r²SCAN+rVV10 predicts that Sm2O2Te in I4/mmm has a crystal density of 7.59 g/cm³ and an energy relative to competing phases of -171 meV atom⁻¹. r²SCAN gives BaMg5Cu2 in Immm a crystal density of 3.36 g/cm³, an energy relative to competing phases of 50 meV atom⁻¹ and a total density of states (TDOS) at E_F of 0.68 per eV per atom. r²SCAN+rVV10 predicts that α-zinc metaphosphate in #15 has a crystal density of 3.68 g/cm³, an energy relative to competing phases of -43 meV atom⁻¹ and a cohesive energy (E_coh) of 5.14 eV/atom. Measurements on ZnP2O6 (amorphous) find a density of 2.88 g/cm³ (melt-quenched glass). r²SCAN gives Lu31SbO32(O2)16 in Cm a crystal density of 9.35 g/cm³, an energy relative to competing phases of 67 meV atom⁻¹ and a cohesive energy (E_coh) of 6.44 eV/atom. r²SCAN predicts that GdV2O4 in #62 has a crystal density of 7.02 g/cm³, an energy relative to competing phases of 44 meV atom⁻¹ and a cohesive energy (E_coh) of 6.46 eV/atom. r²SCAN gives MgZn4O5 in #36 a crystal density of 5.13 g/cm³, an energy relative to competing phases of 20 meV atom⁻¹ and a cohesive energy (E_coh) of 4.04 eV/atom. r²SCAN predicts that Hf15TiO32 in #8 has a crystal density of 11.38 g/cm³, an energy relative to competing phases of 128 meV atom⁻¹ and a cohesive energy (E_coh) of 7.62 eV/atom. r²SCAN predicts that MnCo5Al4 in #166 has a crystal density of 6.68 g/cm³, an energy relative to competing phases of 13 meV atom⁻¹, a cohesive energy (E_coh) of 4.57 eV/atom and a total density of states (TDOS) at E_F of 0.46 per eV per atom. r²SCAN predicts that Hg3TeS2 in #9 has a crystal density of 7.60 g/cm³, an energy relative to competing phases of 37 meV atom⁻¹, a cohesive energy (E_coh) of 1.78 eV/atom and a total density of states (TDOS) at E_F of 0.00 per eV per atom. r²SCAN gives KAuTl in #62 a crystal density of 8.35 g/cm³, an energy relative to competing phases of 2 meV atom⁻¹, a cohesive energy (E_coh) of 2.40 eV/atom and a total density of states (TDOS) at E_F of 0.48 per eV per atom. r²SCAN predicts that Fe5Al3B2 in P4/mbm has a crystal density of 5.92 g/cm³, an energy relative to competing phases of 111 meV atom⁻¹, a cohesive energy (E_coh) of 4.81 eV/atom and a total density of states (TDOS) at E_F of 0.43 per eV per atom. r²SCAN+rVV10 predicts that YTaGe in #129 has a crystal density of 9.07 g/cm³, an energy relative to competing phases of 5 meV atom⁻¹, a cohesive energy (E_coh) of 6.29 eV/atom and a total density of states (TDOS) at E_F of 0.30 per eV per atom.